First-principles data

Formula, Symmetry, System, Functional, Remark, IP [eV], expt.
germanium telluride, "P3m1, #156", "two-dimensional crystal, 1 layer", r²SCAN, doubtful, 5.5, -
CaPb2Br6, -, sheet, HISS, -, 7.9, -
Cd2HgS2Te, I-4m2, "(100) surface, 6.5 Å film", LDA, -, 5.5, -
strontium hexafluorogermanate, "Fm-3m, #225", "(110) surface plane, 14.9 Å film", r²SCAN+SOC, -, 8.3, -
ordered Cd0.4Hg0.6S0.4Te0.6, "R3m, #160", "(11-20) surface plane, 4.4 Å film", r²SCAN, -, 5.5, -
Zn2CdTe3, "Cmc21, #36", "(100) surface plane, 13.1 Å film", GGA-PBEsol, -, 5.3, -
Tl4InBr5, "I4/m, #87", "(110) surface plane, 22.0 Å film", HSE06, -, 5.4, -
ordered Cd0.25Hg0.5Zn0.25S, "I-42m, #121", "(100) surface plane, 11.5 Å film", GGA-PBEsol, -, 6.3, -
scandium bromide, "R-3, #148", "two-dimensional crystal, 2 layers", HSE12, -, 8.3, -
BiSbSe2Te, "R3m, #160", "two-dimensional crystal, 1 layer", LDA, -, 5.8, -
Mg2Nb2O7, "C2/m, #12", "(010) surface plane, 13.1 Å film", vdW-DF-C09, -, 6.9, -
RbScO2, "I-42d, #122", "(110) surface plane, 8.4 Å film", HISS, -, 5.7, -
BaMgS2, -, "(001) surface slab, about 9 Å thick (on the ordered crystal's own axes), with Pb for the outermost Ba", LDA, -, 5.7, -
boron monoselenide, "P-3m1, #164", "two-dimensional crystal, 2 layers", LDA+SOC, doubtful: the cell may not be fully relaxed, 5.4, -
ordered PbS0.75Se0.25, "Pmmn, #59", "(010) surface plane, 9.0 Å film", r²SCAN, -, 4.6, -
α-SnO, P4/nmm, "sheet, 1 layer", rev-vdW-DF2, -, 5.6, "SnO (P4/nmm): ionisation energy = 4.65 eV (film, p-type, measured in air, photoelectron spectroscopy in air)"
SbS2, -, two-dimensional crystal, r²SCAN, -, 5.0, -
CaMg5As4, P-3m1, "(11-20) surface, 4.3 Å film", HISS, -, 5.1, -
Hf2CN4, "P-3m1, #164", "(11-20) surface plane, 7.0 Å film", mTASK, -, 4.8, -
In3BAs2Sb2, "Cm, #8", "(010) surface plane, 6.3 Å film", GGA-PBEsol, -, 4.8, -
magnesium cyanamide, "R-3m, #166", "(11-20) surface plane, 4.9 Å film", MGGAC, -, 5.5, -
Na2CuF4, "P21/c, #14", "(010) surface plane, 9.2 Å film", r²SCAN, -, 5.6, -
Mn2SnF6, "P-31m, #162", "(11-20) surface plane, 8.3 Å film", HSE03, -, 6.4, -
K5AuP2, "R-3m, #166", "(11-20) surface plane, 5.6 Å film", HISS+SOC, -, 1.7, -
ordered Mg0.5Cd0.5Se, "Cm, #8", "(010) surface plane, 6.4 Å film", HISS+SOC, -, 6.7, -
Cd2OSe, "Pnma, #62", "(100) surface plane, 12.0 Å film", GGA-PBEsol, -, 5.0, -
CaBi2O4, "C2/m, #12", "(010) surface plane, 8.8 Å film", vdW-DF-C09, -, 4.7, -
SrGe2I6, "C2/m, #12", "two-dimensional crystal, 2 layers", HSE06, -, 6.6, -
LiLa2O3H, "Immm, #71", "(010) surface plane, 5.6 Å film", HSE06, -, 4.1, -
WMo2Se4Te2, -, "sulfur substitutional on selenium (S_Se) (site 2 of 4) in a sheet, 1 in 12", optB86b-vdW, doubtful, 5.6, -
ZrS2I2, -, "arsenic substitutional on sulfur (As_S) (site 2 of 2) in a sheet, 1 in 12", HSE06, -, 6.0, -
stannite-type CuZn2InS4, -, "(100) surface plane, 8.1 Å film", r²SCAN, -, 5.2, -